First-principles data

[r2SCAN meta-GGA] Zn₇Ta₆ (101̄1) surface (R3̄m, #166), 4.3 Å thick: WF = 4.16 eV